Crystal, Case, Theory, Remark, "Arrhenius activation energy Ea with the adsorbed state as initial state, T = 250 °C [eV]", "lg(k/s⁻¹) for the reaction starting from the adsorbed state, 250 °C", log10 of the reverse rate constant in s⁻¹ at 250 °C, "log10 of the one-way (forward) rate per site in s⁻¹ at 250 °C, with no reverse reaction"
"Si(100)-2×1:H, with a single H on every dimer atom", "reaction PH3 → PH2* + H* (opening one of the surface's Si-Si bonds), supercell area 1.18 nm², p_gas = 10 Pa", transition-state theory on HSE06-D3(BJ)//r2SCAN+rVV10, r2SCAN+rVV10 missed its lab check on sticking probabilities, 1.45, -2.5, -2.7, -10.4